{"formula": "RaCoPoO6", "sg": "C2", "xc": "r²SCAN+U", "E_form [eV/atom]": -1.4}
{"formula": "CrCo2Zn2", "sg": "I4/mmm", "xc": "r²SCAN", "E_form [eV/atom]": 0.1}
{"formula": "CaMg4Ga", "sg": "Pmma, #51", "xc": "r²SCAN", "E_form [eV/atom]": -0.2}
{"formula": "Hg2SiS4", "sg": "I-42m, #121", "xc": "r²SCAN+rVV10", "E_form [eV/atom]": -0.4}
{"formula": "Sr2Pd5Ag12", "sg": "R-3m, #166", "xc": "r²SCAN", "E_form [eV/atom]": -0.2}
{"formula": "Sr2CaSn2", "sg": "C2/m, #12", "xc": "r²SCAN", "E_form [eV/atom]": -0.7}
{"formula": "Na2Sn(PO4)2", "sg": "P-3, #147", "xc": "r²SCAN", "E_form [eV/atom]": -2.3}
{"formula": "MgZr2Fe", "sg": "P4/mmm, #123", "xc": "r²SCAN", "E_form [eV/atom]": 0.0}
{"formula": "BiScIn2O6", "sg": "R3", "xc": "r²SCAN", "E_form [eV/atom]": -2.1}
{"formula": "PaP2S6", "sg": "P42/m", "xc": "r²SCAN+rVV10", "E_form [eV/atom]": -0.8}
{"formula": "Cr3Ni2Rh6", "sg": "P-1, #2", "xc": "r²SCAN", "E_form [eV/atom]": -0.1}
{"formula": "NaNpGeO5", "sg": "C2/c", "xc": "r²SCAN+U", "E_form [eV/atom]": -2.5}